Compound & Space group & Case & Theory & Remark & Result \\
\hline
ZnSiN2 & P3m1 & - & MACE-MPA-0 (machine-learned potential) & - & atomic volume 11 Å3/atom \\
MgSn2 & P-62m & on the lattice of MgIn2 & DFT-LDA & doubtful & electronic DOS in a window of about ±0.2 eV centered on the Fermi energy 0.443 states/eV per atom \\
tetragonal Sb2V & I4/mcm, no. 140 & on the lattice of FeSb2 & DFT (PBEsol) & without LO-TO splitting & top zone-centre optical mode 253 cm-1 \\
monoclinic Br6Ge2Sr & C2/m, no. 12 & - & GW (G0W0 from HSE06) & - & computed minimum vertical band gap 4.215 eV \\
Al6PAs2Sb3 & P3m1 & -1.5% biaxial strain in the (0001) plane & PET-OMat-S (machine-learned potential) & - & ΔE vs. the undeformed cell 4.687 meV atom⁻¹; mean in-plane normal stress in the tension-positive convention -1.926 GPa \\
rhombohedral ordered Zn0.5Hg0.5TiO3 & R3, no. 146 & +2.4% uniaxial strain along [0001], other dimensions held & r²SCAN+D3(BJ) & - & mean high-frequency relative permittivity 5.813; directionally averaged long-wavelength refractive index 2.411; optical birefringence (extraordinary minus ordinary) -0.165 \\
tetragonal ordered CoS0.5Te0.5 & P-4m2, no. 115 & - & PBEsol+DMFT & - & computed band gap 0.0 eV \\
orthorhombic ordered Ge0.5Si0.5O2 & Cmmm, no. 65 & +3% shear strain between [001] and [100] & r2SCAN meta-GGA & without LO-TO splitting & top zone-centre optical mode 907 cm-1 \\
La2Rh & R-3m & - & PET-MAD-S 1.6 (machine-learned potential) & - & ΔEf -0.7 eV atom⁻¹ \\
CoGe & Pnma & on the lattice of CoSi & MS1 & - & electronic DOS in a window of about ±0.4 eV centered on the Fermi energy 0.269 states/eV per atom; spin polarisation of the electronic states near the Fermi level 4.91 %; maximum atom-resolved spin moment 0.511 μ_B \\
HfV2PtS8 & C2/m & - & DFT (PBEsol) & - & magnetic moment per atom 0.2 μ_B/atom \\
Cd2Fe3Si & R-3m & +2.4% biaxial strain in the (0001) plane & vdW-DF-cx & - & atomic volume 14 Å3/atom \\
tetragonal ordered Rb0.5K0.5CaAs & P4mm, no. 99 & - & DFT-LDA & doubtful: it includes the strain energy of another functional's geometry & ΔEf -0.9 eV atom⁻¹ \\
orthorhombic RhV & Cmmm, no. 65 & +3% biaxial strain in the (100) plane & HSE06 hybrid DFT & - & lowest zone-centre optic mode frequency (negative when imaginary) 138.5 cm-1 \\
cubic IrMgRuTi & F-43m, no. 216 & - & r2SCAN meta-GGA & - & atomic volume 15 Å3/atom \\
orthorhombic AgInNi & Imma, no. 74 & - & DFT (PBEsol) & - & ΔEf 0.0 eV atom⁻¹ \\